At the GGA-PBEsol level, the (001) facet of NaCl-type uranium antimonide (9.1-Å-thick slab) shows an average nearest-neighbor distance ⟨dNN⟩ of 2.983 Å, a slab thickness between the outermost nuclei of 6.418 Å and a shortest interatomic distance d_min of 2.910 Å. At the GGA-PBEsol level, HgMg2Te2Se [P3m1] shows a cell parameter a of 4.483 Å, a cell parameter along the c axis of 10.90 Å, a density of 5.104 g/cm3, an average nearest-neighbor distance ⟨dNN⟩ of 2.688 Å and a Te–neighbour distance averaged over the 4 closest atoms of 2.774 Å.